formula  symmetry  method  E_f [eV per atom]  measured
As3Ga6Ge2P9SiZn3  Cm  r2SCAN  -0.40  -
Cs2GeSe3  C2/m  r²SCAN+rVV10  -1.07  -
Cu3O8Sc4  R-3m  r2SCAN  -2.65  -
AuGeO6Te  C2  r2SCAN  -0.97  -
NTi2Zn  Cmcm  r2SCAN  -1.18  -
GaNbSi  Fdd2  r²SCAN+rVV10  -0.41  -
ordered K0.5Li0.5YGeS3  P21/m  r²SCAN+rVV10  -1.50  -
Ag5Cu2Pt  P4/mmm  r2SCAN  0.04  -
ordered GaSe0.5S0.5  C2/c  HSE06  -0.51  -
ordered Hg0.3125Cd0.6875P2  P1  r²SCAN+rVV10  -0.11  -
Ru4Si3Ti  Im-3m  r2SCAN  -0.81  -
V7Si  I4/mmm  r2SCAN  -0.20  -
GeY  Cmcm  r2SCAN  -0.95  -
NbN  P4/nmm  r2SCAN  -1.16  NbN (phase not stated): formation enthalpy = -246.7 kJ/mol (298 K)
LaPRu2Zn  P4/nmm  r2SCAN  -0.76  -
Cl2KNaSb2Y2Zr  P4/nmm  r2SCAN  -1.52  -